Simulation summary

HSE03 gives InNi5Sn2 (Cmmm) (remark: doubtful: it includes the strain energy of another functional's geometry) a mixing enthalpy with respect to Cmmm Ni5In3 and Cmmm Ni5Sn3 of -2.092 meV per atom.